First-principles data

| Crystal | Space group | Functional | Result |
|---|---|---|---|
| monoclinic PtIrLa₂ | P2₁/m, #11 | r2SCAN meta-GGA | average interband ε₂ between 800 and 2500 nm 14 |
| monoclinic Sn₂Hg₂Sr | C2/m, #12 | r2SCAN meta-GGA | incompressibility 43 GPa |